Calculated properties

bare Ru(0001), reaction [C4H9S]* + TiBr4 → Br* + [C4H9S]TiBr3 at a full inhibitor layer of butanethiol (bound by BuSH → C4H9S* + ½ H2; 5.7 per nm²), 1.57 nm² cell by r²SCAN+rVV10 (remark: not checked against measurements) → reaction energy (from the separated reactants to the separated products) 1.48 eV
amorphous HfO2 with 6.7 OH per nm², trimethylgallium adsorbed on a full inhibitor layer of (dimethylamino)trimethylsilane (bound by SiMe3(NMe2) + H* → SiC3H9* + C2H7N; 2.5 per nm²), less one molecule per cell,, 1.19 nm² cell, gas at 10 Pa by transition-state theory on r²SCAN+rVV10 (remark: not checked against measurements; one patch of a glass that a learned potential made; with estimated vibrations) → log10 of the equilibrium fractional coverage by the intact molecule, ignoring reactions (250 °C) -4.9
clean TiN(100), tricarbonyl(1,3-cyclohexadiene)ruthenium adsorbed on a full inhibitor layer of trimethoxy(propyl)silane (bound by Si(nPr)(OMe)3 → SiC5H13O2* + CH3O*; 1.7 per nm²), less one molecule per cell,, 1.78 nm² cell by transition-state theory on optB88-vdW//r²SCAN+rVV10 (remark: not checked against measurements; with estimated vibrations) → Arrhenius activation energy of molecular desorption (250 °C) 1.06 eV, log10 of the rate constant of molecular desorption in s⁻¹ (150 °C) 7.2, log10 of the rate constant of molecular desorption in s⁻¹ (250 °C) 9.6, log10 of the rate constant of molecular desorption in s⁻¹ (350 °C) 11.2
Co(0001), with a full layer of H in fcc hollows, reaction MoO2Cl2 → MoOCl2* + O*, 0.84 nm² cell, gas at 10 Pa by transition-state theory on r²SCAN+rVV10 (remark: this method missed its lab check on sticking probabilities; another reaction may be faster; from a constrained structure, not a true saddle; its electronic state is in doubt; the product can fall back, so it assumes a further step that takes 1 s; with estimated vibrations) → log10 of the net rate per site in s⁻¹, ignoring competing reactions (150 °C) -34.0, log10 of the net rate per site in s⁻¹, ignoring competing reactions (250 °C) -29.9, log10 of the net rate per site in s⁻¹, ignoring competing reactions (350 °C) -27.0, log10 of the net rate per site in s⁻¹, ignoring competing reactions (450 °C) -25.0
bare Cu(111) slab, reaction Hf(NMe2)4 → Hf(NMe2)3* + NMe2* (Hf(NMe2)4 = tetrakis(dimethylamido)hafnium) at a full inhibitor layer of butanoic acid (bound by nPrCOOH → C4H7O2* + ½ H2; 6.1 per nm²), 1.48 nm² cell, gas at 10 Pa by transition-state theory on r²SCAN+rVV10 (remark: not checked against measurements; a lower path may exist; a structure isn't fully relaxed; from a constrained structure, not a true saddle; the inhibitors move aside, over an unknown barrier; with estimated vibrations) → log10 of the prefactor of the reaction from the adsorbed state in s⁻¹ (250 °C) 9.9, log10 of the rate constant of the reaction from the adsorbed state in s⁻¹ (250 °C) -49.4
dimerized Ge(100)-(2×1) surface saturated with one H atom per dimer atom, (tert-butyl)phosphine adsorbed, 1.28 nm² cell by transition-state theory on ωB97M-V//r²SCAN+rVV10 (remark: not checked against measurements) → log10 of the rate constant of molecular desorption in s⁻¹ (150 °C) 12.2, log10 of the rate constant of molecular desorption in s⁻¹ (250 °C) 12.9
amorphous MoO3 with 4.1 OH per nm² (a model of molybdenum's native oxide), carrying the product of O-H* + Ru(dmpd)2 → O-Ru(dmpd)* + Hdmpd, H2 adsorbed, 1.46 nm² cell, gas at 10 Pa by transition-state theory on rev-vdW-DF2//r²SCAN+rVV10 (remark: not checked against measurements; one patch of a glass that a learned potential made; the precursor's own reaction is doubtful) → log10 of the equilibrium fractional coverage by the intact molecule, ignoring reactions (250 °C) -7.9
methylated amorphous SiO2 (a model of SiOCH), with 2.8 Si-CH3 and 1.4 OH per nm², carrying the product of O-H* + Mo(MeCp)(CO)2(NO) → O-Mo(CO)2(NO)* + MeCpH, reaction Mo(CO)2(NO)* + H2 → Mo(CO)(NO)(H2)* + CO, 1.45 nm² cell by r²SCAN+rVV10 (remark: one patch of a glass that a learned potential made; the slab may have a lower form) → length of the new Mo-H bond in the product 1.75 Å
Si-OH/Ge-H-terminated Si0.5Ge0.5(100), every dimer having OH on its Si and H on its Ge, on alternate sides of the row, reaction Ge-H* + Hf(NMe2)4 → Ge-Hf(NMe2)3* + HNMe2 (Hf(NMe2)4 = tetrakis(dimethylamido)hafnium), 1.22 nm² cell by r²SCAN+rVV10 (remark: one random arrangement of the alloy) → H-N distance at the transition state (a bond that the reaction forms) 1.41 Å, Hf-Ge distance at the transition state (a bond that the reaction forms) 4.27 Å, Ge-H distance at the transition state (a bond that the reaction breaks) 1.80 Å, lower bound on the transition state's imaginary frequency 874 cm-1
bare W(110) slab, H2O adsorbed on a full inhibitor layer of pyrrole (bound by pyrrole → C4H4N* + ½ H2; 4.7 per nm²), 1.48 nm² cell by r²SCAN+rVV10 → shortest distance from the molecule's H to the surface's C 1.94 Å, net Bader charge of the adsorbed molecule -0.05 e
β-Si3N4(0001) with 6.0 OH and 6.0 NH per nm², carrying the product of O-H* + Ru(EtCp)(NC4H4) → O-Ru(EtCp)* + pyrrole, reaction Ru(EtCp)* + H2 → RuH(EtCp)* + H* (with that H on an atom that held the fragment), 1.50 nm² cell, gas at 10 Pa by transition-state theory on r²SCAN+rVV10 (remark: not checked against measurements; the product can fall back, so it assumes a further step that takes 1 s; the slab has a lower form) → log10 of the net rate per site in s⁻¹, ignoring competing reactions (150 °C) -10.2, log10 of the net rate per site in s⁻¹, ignoring competing reactions (250 °C) -10.4, log10 of the net rate per site in s⁻¹, ignoring competing reactions (350 °C) -10.5, log10 of the net rate per site in s⁻¹, ignoring competing reactions (450 °C) -10.6
OH-terminated disordered RuO2 layer on Ru(0001) at 3.8 OH/nm², modelling native ruthenium oxide, reaction O-H* + Ru(EtCp)2 → O-Ru(EtCp)* + EtCpH (Ru(EtCp)2 = bis(ethylcyclopentadienyl)ruthenium) at a full inhibitor layer of butanethiol (bound by BuSH + OH* → C4H9S* + H2O; 3.8 per nm²), less one molecule per cell,, 1.57 nm² cell by optB88-vdW//r²SCAN+rVV10 (remark: not checked against measurements; its electronic state is in doubt; one patch of a glass that a learned potential made; the reference layer relaxed to a lower form) → reaction energy (from the separated reactants to the adsorbed products) 1.25 eV, reaction energy (from the separated reactants to the separated products) 1.42 eV
amorphous Al2O3 with 7.2 OH per nm², reaction O-H* + SiMe2Cl2 → O-SiMe2Cl* + HCl (SiMe2Cl2 = dichlorodimethylsilane), 1.11 nm² cell, gas at 10 Pa by transition-state theory on optB88-vdW//r²SCAN+rVV10 (remark: r2SCAN+rVV10 missed its lab check on sticking probabilities; a lower path may exist; an adduct forms first, over the path's highest saddle; one patch of a glass that a learned potential made; the adsorbed product is no minimum; the slab has a lower form) → log10 of the net rate per site in s⁻¹, ignoring competing reactions (150 °C) 1.9, log10 of the net rate per site in s⁻¹, ignoring competing reactions (250 °C) 1.3, log10 of the net rate per site in s⁻¹, ignoring competing reactions (350 °C) 0.9, log10 of the net rate per site in s⁻¹, ignoring competing reactions (450 °C) 0.7
native cobalt oxide, modelled as wurtzite CoO(0001) with 5.7 bridging OH/nm², tetrakis(dimethylamido)hafnium adsorbed on a full inhibitor layer of ethanol (bound by EtOH + OH* → C2H5O* + H2O; 5.7 per nm²), 1.40 nm² cell by transition-state theory on r²SCAN+rVV10 (remark: not checked against measurements; with estimated vibrations) → log10 of the rate constant of molecular desorption in s⁻¹ (150 °C) 12.6